First-principles data

crystal, symmetry, system, theory, result
Zn2BiBr, No. 166, at 2 gigapascals, r²SCAN, electronic density of states near the Fermi level (within about 0.2 eV) 0.273 states/eV per atom; average electron speed at the Fermi level 8.718 10⁵ m/s
Hf3W3Ga2, No. 155, +1.5% biaxial strain parallel to (0001), RPBE, electronic density of states near the Fermi level (within about 0.2 eV) 0.991 states/eV per atom
ZrVSiGe, No. 25, using the ZrTiSiGe cell parameters, LDA, electronic density of states near the Fermi level (within about 0.2 eV) 0.623 states/eV per atom
SnPbGe2, No. 115, -, MS2, electronic density of states near the Fermi level (within about 0.2 eV) 0.088 states/eV per atom